Computed values

DFT-HSE06 predicts that an O vacancy with one H 3.2 Å away (charge 0; as H on metal; the missing O was bonded to 3 In and 1 Ga; the metals nearest to the vacant site are In at 1.9 Å, Zn at 2.1 Å, In at 2.3 Å, Ga at 3.0 Å and Ga at 3.5 Å) in amorphous InGaZnO4 of low density (5.53 g/cm³) (remark: not checked against measurements; a learned potential made the glass) has an energy of charge state q minus the mean energy of states q−1 and q+1 (q is never stable when positive) of 1.40 eV.
DFT-HSE06 gives interstitial H (charge 0; as H on metal; nearest metals Ga at 1.9 Å, In at 2.4 Å, In at 2.5 Å, In at 2.6 Å and Ga at 2.9 Å) in amorphous mixed oxide of indium, gallium and zinc in the atomic proportions 3:2:1 (remark: not checked against measurements; a learned potential made the glass) a ½[ε(q+1/q) − ε(q/q−1)], positive if this form is never stable, counting only the hydride at -1 of 2.31 eV.
DFT-HSE06 predicts that an O vacancy with one H 3.6 Å away (charge 0; as H on metal; the missing O was bonded to 1 Ga and 3 Zn; the metals nearest to the vacant site are Zn at 1.4 Å, Ga at 1.8 Å, Ga at 3.2 Å, Zn at 3.4 Å and Ga at 3.6 Å) in amorphous In-Ga-Zn oxide (In:Ga:Zn = 1:3:2) (remark: not checked against measurements; a learned potential made the glass) has an energy of charge state q minus the mean energy of states q−1 and q+1 (q is never stable when positive) of 1.99 eV.
DFT-HSE06 gives an O vacancy (charge +1; the missing O was bonded to 1 In and 2 Ga; nearest metals In at 2.1 Å, Ga at 2.2 Å, Ga at 2.4 Å, Ga at 2.8 Å and Ga at 2.8 Å) in amorphous oxide of In and Ga in the atomic ratio 1:5 (remark: not checked against measurements; a learned potential made the glass) an energy of charge state q minus the mean energy of states q−1 and q+1 (q is never stable when positive) of 0.17 eV.
DFT-HSE06 gives interstitial H (charge 0; as H on metal; nearest metals Zn at 1.8 Å, Zn at 2.0 Å, In at 2.2 Å, Zn at 3.1 Å and Zn at 3.1 Å) in amorphous oxide of In and Zn in the atomic ratio 1:2 (remark: not checked against measurements; a learned potential made the glass; the structure isn't a minimum in HSE06) a ½[ε(q+1/q) − ε(q/q−1)], positive if this form is never stable, counting only the hydride at -1 of 2.25 eV.
DFT-HSE06 predicts that an O vacancy holding one H (charge 0; as H on metal; the missing O was bonded to 2 Ga and 1 Zn; nearest metals Ga at 1.7 Å, Ga at 2.1 Å, Zn at 2.2 Å, Ga at 3.1 Å and Ga at 3.3 Å) in amorphous oxide of Ga and Zn in the atomic ratio 2:1 (remark: not checked against measurements; a learned potential made the glass; it may ionize in a larger cell) has an energy of charge state q minus the mean energy of states q−1 and q+1 (q is never stable when positive) of 0.64 eV.